Formula	Space group	Case	Method	Remark	Result
BeCd$_{3}$STe$_{3}$	#8	-	r2SCAN	-	crystallographic density D$_{x}$ 5.458 g/cm3; average nearest-neighbor distance ⟨d$_{NN}$⟩ 2.431 Å; a 8.670 Å; lattice parameter b 8.776 Å; c 7.397 Å; angle β between the conventional lattice vectors a and c 124.6 °
CN$_{2}$VW$_{2}$	#5	external pressure of 5 GPa	r2SCAN+rVV10	-	DOS near E$_{F}$ (about ±0.2 eV) 0.336 states/eV per atom
CaGe$_{4}$Ir$_{4}$Sr	#65	-	r2SCAN	-	volume 18.4 Å3/atom
NZr$_{2}$	#141	(001) plane strained biaxially by +4.5%, remaining dimensions unchanged	PBEsol	-	calculated energy band gap 0.00 eV
Ag$_{2}$C$_{3}$CuN$_{3}$S$_{3}$	#8	+1.2% (001) biaxial strain	BEEF-vdW	-	calculated lowest direct band-gap energy E$_{dir}$ 2.373 eV
AlV$_{2}$	#63	+3% (010) biaxial strain	r2SCAN	-	distance from vanadium to the furthest atom in its first coordination sphere 3.063 Å; strain component in the direction normal to (010) -3.750 %
Cd$_{4}$Mg$_{2}$Se$_{5}$Te	#156	-	PBEsol	-	elastic tensor component C$_{33}$ 73.31 GPa; elastic tensor component C$_{44}$ 12.15 GPa; Poisson's ratio from the Hill-averaged bulk and shear moduli 0.364; isotropic aggregate V$_{P}$ 3.663 km/s; shear sound speed (polycrystalline) 1.692 km/s; θ$_{D}$ from the mean sound velocity 185.8 K
Al$_{4}$Ti$_{3}$W	#12	-	EAM (force field)	without LO-TO splitting	highest Γ-point phonon frequency 297 cm^-1
CaMg3La2	P4/mmm	-	PBEsol	-	ρλ perpendicular to the c-axis 21.83 10⁻¹⁶ Ω m²; ρλ along the c-axis 22.18 10⁻¹⁶ Ω m²; Poisson's ratio from the Hill-averaged bulk and shear moduli 0.254
BiLaO$_{6}$Ru	#149	-	HSE06	doubtful	electron effective mass m* 3.89 m_0
AuI$_{2}$In	#12	-	TPSS	-	electron effective mass m* 0.44 m_0
Ca$_{2}$CuNSr	#123	-	PBEsol	-	heat of formation -0.36 eV atom⁻¹
GaInMgTe$_{4}$	#82	-	PBEsol	without LO-TO splitting	highest Γ-point phonon frequency 250 cm^-1
Mo6RuAl	Pm-3	-	PBEsol	without LO-TO splitting	highest Γ-point phonon frequency 341 cm^-1
ordered YAs$_{0.75}$Sb$_{0.25}$	#65	-	r2SCAN	-	DOS near E$_{F}$ (about ±0.2 eV) 0.088 states/eV per atom
CoNi$_{3}$Sc$_{6}$Zn$_{2}$	#107	+0.8% (001) biaxial strain	r2SCAN+rVV10	-	calculated energy band gap 0.00 eV
InPS2Se2	P1	-	HSE06	doubtful	hole effective mass m$_{h}$* harmonically averaged over directions 0.805 m_0
Na$_{3}$PSe$_{4}$	#31	-	HSEsol	-	calculated lowest direct band-gap energy E$_{dir}$ 2.877 eV
C$_{2}$CdNiO$_{6}$	#148	+1% (0001) biaxial strain	r2SCAN	-	volume 10.2 Å3/atom
Mo$_{3}$Ni$_{2}$Ta	#42	-	SevenNet-l3i5 (machine-learned potential)	-	heat of formation -0.13 eV atom⁻¹
AlGaInP$_{4}$Sb	#6	-	optPBE-vdW	doubtful: the cell and its end members may not have kept one structure	energy relative to the composition-weighted average of InGaAl$_{2}$P$_{4}$ and InGaSb$_{2}$P$_{4}$ in their Amm2 forms 64.13 meV atom⁻¹
CdLiPS$_{4}$	#82	same cell size and shape as LiCdPSe$_{4}$	HSE06	-	calculated lowest direct band-gap energy E$_{dir}$ 4.097 eV
ordered ZnS<sub>0.25</sub>Se<sub>0.25</sub>Te<sub>0.5</sub>	#38	-	Stillinger-Weber (force field)	without LO-TO splitting	highest Γ-point phonon frequency 416 cm^-1
Al$_{2}$Ga$_{2}$InSb$_{5}$	#119	-	PET-OMat-S (machine-learned potential)	without LO-TO splitting	highest Γ-point phonon frequency 323 cm^-1
FeRuSnZr	#216	[110] axis strained uniaxially by +1.6%	PBEsol	-	volume 15.7 Å3/atom
AlIn$_{3}$NP$_{3}$	#25	-	r2SCAN	-	lowest optical-branch frequency at the BZ center (negative for an imaginary mode) 60.11 cm^-1
InRu$_{2}$Ta	#225	-	PBEsol+DMFT	-	calculated energy band gap 0.00 eV
HfZrS4	P-3m1	+1.5% biaxial strain in the (0001) plane	PBEsol on HSE06 bands+SOC	-	direction-averaged μ$_{e}$ at room temperature 14.15 cm² V⁻¹ s⁻¹; mean electron mobility in the plane of strain at room temperature 20.50 cm² V⁻¹ s⁻¹; electron drift mobility at room temperature, perpendicular to the strain plane 1.463 cm² V⁻¹ s⁻¹; orientation-averaged mobility of holes at room temperature 21.97 cm² V⁻¹ s⁻¹; mean μ$_{p}$ within the strained plane at room temperature 9.294 cm² V⁻¹ s⁻¹; p-type carrier mobility at room temperature, perpendicular to the plane of applied strain 47.31 cm² V⁻¹ s⁻¹
ordered In$_{0.75}$Al$_{0.25}$As	#160	-	PBEsol	-	lowest optical-branch frequency at the BZ center (negative for an imaginary mode) 35.62 cm^-1
NiO$_{6}$Sc$_{2}$Si	#148	-	r2SCAN	doubtful	electron effective mass m* 4.72 m_0
Ge2NiCl6	P-3	-	LDA	-	electron effective mass m* 2.15 m_0
Ca$_{3}$O$_{4}$Pt	#139	-	HSE06	-	crystallographic density D$_{x}$ 5.747 g/cm3; average nearest-neighbor distance ⟨d$_{NN}$⟩ 2.173 Å; a 5.886 Å; c 6.327 Å; mean first-shell distance at the Ca site 2.525 Å